formula	case	functional	remark	average electron effective mass [m_0]
zinc-blende hafnium monocarbide	-1.5% strain applied along the [001] axis	DFT (PBE)	doubtful	0.58